Calculated properties

Within HSE06 on r2SCAN geometries, an In atom (bonded to 5 O; 3.46 Å from the defect) at an O vacancy (charge +2; the missing O was bonded to 2 In and 1 Ga; nearest metals Ga at 1.8 Å, In at 2.4 Å, In at 2.6 Å, Zn at 3.2 Å and In at 3.5 Å) in non-crystalline In–Ga–Zn oxide with [In]:[Ga]:[Zn] = 5:1:6 (remark: such values missed their lab check, which had only other elements; a learned potential made the glass) is found to have a C_Q(¹¹⁵In) of 246 MHz. An In atom (bonded to 5 O; to 6 O without the defect; 2.53 Å from the defect) at an O vacancy holding one H (charge -1; as H on metal; the missing O was bonded to 3 In and 1 Zn; nearest metals In at 1.7 Å, Zn at 1.7 Å, In at 2.1 Å, In at 2.5 Å and Ga at 3.6 Å) in amorphous InGaZnO₄ (a-InGaZnO₄) was studied in LAK on r2SCAN geometries (remark: such values missed their lab check, which had only other elements; a learned potential made the glass; it may ionize in a larger cell; metals trap two of the electrons, and in HSE06 such forms are almost never as stable as charge +1), where its C_Q(¹¹⁵In) equals 144 MHz. An In atom (with a share of the trapped electrons; neighbours O at 2.16, 2.18, 2.23, 2.24 and 2.25 Å; nearest metal Zn at 2.92 Å; 1.94 Å from the defect) at an O vacancy with one H 3.4 Å away (charge -1; as H on metal; the missing O was bonded to 3 In and 1 Zn; the metals nearest to the vacant site are Zn at 1.6 Å, In at 1.9 Å, In at 1.9 Å, In at 2.8 Å and In at 3.4 Å) in amorphous indium zinc oxide with an atomic In:Zn ratio of 1:1 was studied in DFT-r2SCAN (remark: such values missed their lab check, which had only other elements; a learned potential made the glass; it may ionize in a larger cell; metals trap two of the electrons, and in HSE06 such forms are almost never as stable as charge +1; the sign means little, as η is near 1), where its C_Q(¹¹⁵In) equals 59 MHz and its asymmetry parameter of the nuclear quadrupole interaction equals 0.81. An In atom (bonded to 6 O at 2.10 to 2.20 Å) in non-crystalline In–Ga–Zn oxide with [In]:[Ga]:[Zn] = 4:1:1 (defect-free, quenched sample 5) was studied in r2SCAN with semicore states (remark: such values missed their lab check, which had only other elements; a learned potential made the glass), where its C_Q(¹¹⁵In) equals 115 MHz. Within DFT-r2SCAN, an In atom (bonded to 5 O and 1 H; to 5 O without the defect; 2.33 Å from the defect) at an O vacancy holding two H (charge 0; as two H on metals; the missing O was bonded to 1 In and 2 Ga; nearest metals Ga at 2.0 Å, In at 2.0 Å, Ga at 2.4 Å, Ga at 3.0 Å and Ga at 3.2 Å) in amorphous indium gallium oxide with an atomic In:Ga ratio of 1:5 (remark: such values missed their lab check, which had only other elements; a learned potential made the glass) is found to have a C_Q(¹¹⁵In) of -266 MHz and an asymmetry parameter of the nuclear quadrupole interaction of 0.65. Within r2SCAN with semicore states, an In atom (bonded to 6 O at 2.12 to 2.37 Å) (the higher in coupling of 2 such) in amorphous indium zinc oxide with an atomic In:Zn ratio of 5:1 (defect-free, quenched sample 4) (remark: such values missed their lab check, which had only other elements; a learned potential made the glass) is found to have a C_Q(¹¹⁵In) of -81 MHz. An In atom (bonded to 5 O at 1.99 to 2.55 Å) in non-crystalline In–Ga–Zn oxide with [In]:[Ga]:[Zn] = 1:4:1 (defect-free, quenched sample 3) was studied in LAK on r2SCAN geometries (remark: such values missed their lab check, which had only other elements; a learned potential made the glass), where its C_Q(¹¹⁵In) equals -342 MHz. Within HSE06 on r2SCAN geometries, an In atom (bonded to 5 O; 3.99 Å from the defect) at two interstitial H from a split H2 (charge 0; as one H on metal and a hydroxyl; the metals nearest to either H are Zn at 1.7 Å, In at 2.1 Å, In at 2.6 Å, In at 2.8 Å and In at 2.9 Å) in amorphous indium zinc oxide with an atomic In:Zn ratio of 2:1 (remark: such values missed their lab check, which had only other elements; a learned potential made the glass) is found to have a C_Q(¹¹⁵In) of -213 MHz. An In atom (bonded to 6 O; to 5 O without the defect; 2.41 Å from the defect) at an O vacancy (charge +2; the missing O was bonded to 1 In and 2 Ga; nearest metals Ga at 1.7 Å, In at 2.4 Å, Ga at 2.9 Å, Ga at 3.0 Å and In at 3.4 Å) in non-crystalline In–Ga–Zn oxide with [In]:[Ga]:[Zn] = 3:2:1 was studied in LAK on r2SCAN geometries (remark: such values missed their lab check, which had only other elements; a learned potential made the glass; includes a lasting rearrangement of the glass), where its C_Q(¹¹⁵In) equals -148 MHz. Within HSE06 on r2SCAN geometries, an In atom (neighbours O at 2.11, 2.13, 2.15, 2.24, 2.25 and 2.39 Å; nearest metal In at 3.35 Å; 3.11 Å from the defect) at interstitial H (charge +1; as a hydroxyl; nearest metals Ga at 2.4 Å, In at 2.6 Å, Ga at 2.9 Å, In at 2.9 Å and In at 3.1 Å) in amorphous indium gallium oxide with an atomic In:Ga ratio of 2:1 (remark: such values missed their lab check, which had only other elements; a learned potential made the glass) is found to have a C_Q(¹¹⁵In) of 206 MHz and an asymmetry parameter of the nuclear quadrupole interaction of 0.47. An In atom (bonded to 5 O; to 4 O without the defect; 3.93 Å from the defect) at interstitial H (charge -1; as H on metal; nearest metals Zn at 1.6 Å, Zn at 1.7 Å, Zn at 2.8 Å, Zn at 3.1 Å and Zn at 3.2 Å) in amorphous indium zinc oxide with an atomic In:Zn ratio of 1:3 was studied in LAK on r2SCAN geometries (remark: such values missed their lab check, which had only other elements; a learned potential made the glass; usually not the lowest form at this charge; includes a lasting rearrangement of the glass), where its C_Q(¹¹⁵In) equals -213 MHz. Within HSE06 on r2SCAN geometries, an In atom (bonded to 5 O; 3.67 Å from the defect) at an O vacancy with one H 2.2 Å away (charge -1; as H on metal; the missing O was bonded to 2 In and 1 Zn; the metals nearest to the vacant site are In at 1.6 Å, Zn at 1.7 Å, In at 2.4 Å, Ga at 3.3 Å and In at 3.5 Å) in non-crystalline In–Ga–Zn oxide with [In]:[Ga]:[Zn] = 3:1:1 (remark: such values missed their lab check, which had only other elements; a learned potential made the glass; it may ionize in a larger cell; metals trap two of the electrons, and in HSE06 such forms are almost never as stable as charge +1) is found to have a C_Q(¹¹⁵In) of 325 MHz. An In atom (bonded to 5 O; to 6 O without the defect; 2.34 Å from the defect) at an O vacancy (charge 0; the missing O was bonded to 3 In and 1 Zn; nearest metals In at 2.2 Å, In at 2.3 Å, Zn at 2.4 Å, Zn at 3.2 Å and Zn at 3.2 Å) in non-crystalline In–Ga–Zn oxide with [In]:[Ga]:[Zn] = 2:1:3 was studied in HSE06 on r2SCAN geometries (remark: such values missed their lab check, which had only other elements; a learned potential made the glass; it may ionize in a larger cell; includes a lasting rearrangement of the glass), where its C_Q(¹¹⁵In) equals -256 MHz. Within LAK on r2SCAN geometries, an In atom (bonded to 5 O; 3.96 Å from the defect) at an O vacancy with one H 4.2 Å away (charge -1; as H on metal; the missing O was bonded to 2 In and 2 Zn; the metals nearest to the vacant site are In at 1.6 Å, Zn at 2.0 Å, Zn at 2.5 Å, In at 3.1 Å and Zn at 3.3 Å) in amorphous indium zinc oxide with an atomic In:Zn ratio of 1:2 (remark: such values missed their lab check, which had only other elements; a learned potential made the glass; it may ionize in a larger cell; metals trap two of the electrons, and in HSE06 such forms are almost never as stable as charge +1) is found to have a C_Q(¹¹⁵In) of -229 MHz. Within LAK on r2SCAN geometries, an In atom (with a share of the trapped electrons; neighbours O at 2.07, 2.15 and 2.34 Å; H at 2.00 Å; nearest metal In at 2.92 Å; 1.66 Å from the defect) at an O vacancy with one H 2.1 Å away (charge -1; as H on metal; the missing O was bonded to 3 In and 1 Zn; the metals nearest to the vacant site are In at 1.6 Å, In at 1.8 Å, Zn at 2.4 Å, In at 2.8 Å and In at 3.5 Å) in non-crystalline In–Ga–Zn oxide with [In]:[Ga]:[Zn] = 10:1:1 (remark: such values missed their lab check, which had only other elements; a learned potential made the glass; it may ionize in a larger cell; metals trap two of the electrons, and in HSE06 such forms are almost never as stable as charge +1) is found to have a C_Q(¹¹⁵In) of -196 MHz and an asymmetry parameter of the nuclear quadrupole interaction of 0.53. An In atom (bonded to 5 O and 1 H; to 6 O without the defect; 2.01 Å from the defect) at an O vacancy holding one H (charge -1; as H on metal; the missing O was bonded to 2 In and 2 Ga; nearest metals Ga at 1.9 Å, In at 2.1 Å, In at 2.2 Å, Ga at 2.3 Å and Ga at 3.6 Å) in amorphous In-Ga oxide (In:Ga = 1:1) was studied in DFT-r2SCAN (remark: such values missed their lab check, which had only other elements; a learned potential made the glass; metals trap two of the electrons, and in HSE06 such forms are almost never as stable as charge +1), where its C_Q(¹¹⁵In) equals -189 MHz and its asymmetry parameter of the nuclear quadrupole interaction equals 0.82. An In atom (bonded to 5 O at 2.08 to 2.17 Å) in amorphous indium gallium oxide with an atomic In:Ga ratio of 3:1 (defect-free, quenched sample 6) was studied in LAK on r2SCAN geometries (remark: such values missed their lab check, which had only other elements; a learned potential made the glass), where its C_Q(¹¹⁵In) equals 246 MHz. An In atom (with a share of the trapped electrons; neighbours O at 2.11, 2.18 and 2.21 Å; nearest metal Ga at 2.63 Å; 3.56 Å from the defect) at interstitial H (charge -1; as a hydroxyl; nearest metals Zn at 2.3 Å, Zn at 2.4 Å, Ga at 2.5 Å, Ga at 2.6 Å and Zn at 2.7 Å) in non-crystalline In–Ga–Zn oxide with [In]:[Ga]:[Zn] = 2:3:1 was studied in LAK on r2SCAN geometries (remark: such values missed their lab check, which had only other elements; a learned potential made the glass; metals trap two of the electrons, and in HSE06 such forms are almost never as stable as charge +1), where its C_Q(¹¹⁵In) equals -344 MHz and its asymmetry parameter of the nuclear quadrupole interaction equals 0.44. An In atom (bonded to 7 O; 2.98 Å from the defect) at an O vacancy holding one H (charge -1; as H on metal; the missing O was bonded to 3 In and 1 Zn; nearest metals In at 1.8 Å, In at 2.1 Å, Zn at 2.2 Å, In at 2.3 Å and Ga at 3.2 Å) in amorphous In-Ga-Zn oxide (In:Ga:Zn = 2:1:1) was studied in LAK on r2SCAN geometries (remark: such values missed their lab check, which had only other elements; a learned potential made the glass; it may ionize in a larger cell; metals trap two of the electrons, and in HSE06 such forms are almost never as stable as charge +1; the sign means little, as η is near 1), where its C_Q(¹¹⁵In) equals -238 MHz. An In atom (bonded to 5 O at 2.05 to 2.28 Å) (the higher in coupling of 2 such) in amorphous In2O3 (defect-free, quenched sample 5) was studied in LAK on r2SCAN geometries (remark: such values missed their lab check, which had only other elements; a learned potential made the glass), where its C_Q(¹¹⁵In) equals 145 MHz. Within DFT-r2SCAN, an In atom (bonded to 5 O; to 6 O without the defect; 3.07 Å from the defect) at an O vacancy (charge 0; the missing O was bonded to 2 In and 2 Zn; nearest metals In at 1.5 Å, Zn at 1.8 Å, Zn at 2.2 Å, Ga at 3.0 Å and In at 3.1 Å) in non-crystalline In–Ga–Zn oxide with [In]:[Ga]:[Zn] = 1:1:4 (remark: such values missed their lab check, which had only other elements; a learned potential made the glass) is found to have a C_Q(¹¹⁵In) of 222 MHz and an asymmetry parameter of the nuclear quadrupole interaction of 0.53. Within HSE06 on r2SCAN geometries, an In atom (bonded to 6 O; 2.48 Å from the defect) at interstitial H (charge -1; as a hydroxyl; nearest metals In at 2.5 Å, In at 2.6 Å, Zn at 2.6 Å, Zn at 2.7 Å and Zn at 2.7 Å) in non-crystalline In–Ga–Zn oxide with [In]:[Ga]:[Zn] = 3:1:2 (remark: such values missed their lab check, which had only other elements; a learned potential made the glass; metals trap two of the electrons, and in HSE06 such forms are almost never as stable as charge +1; includes a lasting rearrangement of the glass) is found to have a C_Q(¹¹⁵In) of -238 MHz. An In atom (bonded to 6 O; 3.56 Å from the defect) at an O vacancy holding one H (charge -1; as H on metal; the missing O was bonded to 2 In and 1 Ga; nearest metals Ga at 1.6 Å, In at 1.6 Å, In at 2.8 Å, Ga at 3.2 Å and Zn at 3.5 Å) in amorphous In-Ga-Zn oxide (In:Ga:Zn = 2:1:2) was studied in DFT-r2SCAN (remark: such values missed their lab check, which had only other elements; a learned potential made the glass; it may ionize in a larger cell; metals trap two of the electrons, and in HSE06 such forms are almost never as stable as charge +1), where its C_Q(¹¹⁵In) equals 205 MHz and its asymmetry parameter of the nuclear quadrupole interaction equals 0.80.